First-principles data

| Formula | Case | Functional | Remark | Result |
|---|---|---|---|---|
| gaseous SnCl2(NHMe2) | name: dichloro(dimethylamine)tin | G0W0@ωB97X-D3(BJ)//ωB97X-D3(BJ) | not checked against measurements | binding energy of occupied level 14 (counted from the highest, with levels of like energy grouped) 22.4 eV; binding energy of occupied level 15 (counted from the highest, with levels of like energy grouped) 23.5 eV; binding energy of occupied level 16 (counted from the highest, with levels of like energy grouped) 23.8 eV; binding energy of occupied level 17 (counted from the highest, with levels of like energy grouped) 24.0 eV; binding energy of occupied level 18 (counted from the highest, with levels of like energy grouped) 29.8 eV |
| gaseous ZnCl(NiPr2) | name: chloro(diisopropylamido)zinc | G0W0@ωB97X-D3(BJ)//ωB97X-D3(BJ) | not checked against measurements | binding energy of occupied level 14 (counted from the highest, with levels of like energy grouped) 15.8 eV; binding energy of occupied level 15 (counted from the highest, with levels of like energy grouped) 16.4 eV; binding energy of occupied level 16 (counted from the highest, with levels of like energy grouped) 17.4 eV; binding energy of occupied level 17 (counted from the highest, with levels of like energy grouped) 17.4 eV; binding energy of occupied level 18 (counted from the highest, with levels of like energy grouped) 18.7 eV; binding energy of occupied level 19 (counted from the highest, with levels of like energy grouped) 19.7 eV |
| gaseous ZnEt(NHtBu) | name: (tert-butylamido)(ethyl)zinc | G0W0@ωB97X-D3(BJ)//ωB97X-D3(BJ) | not checked against measurements | binding energy of occupied level 14 (counted from the highest, with levels of like energy grouped) 14.9 eV; binding energy of occupied level 15 (counted from the highest, with levels of like energy grouped) 15.2 eV; binding energy of occupied level 16 (counted from the highest, with levels of like energy grouped) 15.6 eV; binding energy of occupied level 17 (counted from the highest, with levels of like energy grouped) 16.5 eV; binding energy of occupied level 18 (counted from the highest, with levels of like energy grouped) 16.5 eV; binding energy of occupied level 19 (counted from the highest, with levels of like energy grouped) 16.5 eV |
| gaseous Ga(Me-amd) | name: (N,N'-dimethylacetamidinato)gallium | G0W0@ωB97X-D3(BJ)//ωB97X-D3(BJ) | not checked against measurements | binding energy of occupied level 14 (counted from the highest, with levels of like energy grouped) 21.1 eV; binding energy of occupied level 15 (counted from the highest, with levels of like energy grouped) 22.9 eV; binding energy of occupied level 16 (counted from the highest, with levels of like energy grouped) 23.8 eV; binding energy of occupied level 17 (counted from the highest, with levels of like energy grouped) 25.0 eV; binding energy of occupied level 18 (counted from the highest, with levels of like energy grouped) 26.4 eV; binding energy of occupied level 19 (counted from the highest, with levels of like energy grouped) 29.0 eV |